At the r2SCAN level, cubic Br6K2Te (-3% uniaxial strain along [001], other dimensions held) shows an electron effective mass of 0.37 electron masses.

At the LDA level, cubic BaTiO3 [Pm-3m] (at 4 GPa) shows an electron effective mass of 0.54 electron masses. In the lab, BaTiO3 (P4mm) at ambient pressure shows an electron mass of 6.5 m_e.

According to PBEsol, KLiSn4Br10 [I422] (on the lattice of KLiSn4I10) (remark: doubtful) has an electron effective mass of 0.46 electron masses.

At the r2SCAN level, Br2ClCs2Hg2I3 [Pm] shows an electron effective mass of 0.64 electron masses.

At the r2SCAN level, Li2RbSeTeTl [Pm] (+3% biaxial strain in the (001) plane, other dimensions held) shows an electron effective mass of 0.54 electron masses.

According to PBEsol, GaN8ScY6 [P2/m] (remark: doubtful: the gap is so narrow that the bands may be inverted) has an electron effective mass of 0.17 electron masses.

According to HSE06, Cl6KMnNa [P312] (remark: doubtful) has an electron effective mass of 3.19 electron masses.

According to mBEEF, YTaN2O [Fmmm] (remark: doubtful) has an electron effective mass of 0.42 electron masses.